Computed values

[LDA] ZrAl in P4/mmm, tetragonal (remark: doubtful: it includes the strain energy of another functional's geometry): mixing energy relative to Zr and Al in the Fm-3m structure = -471.8 meV per atom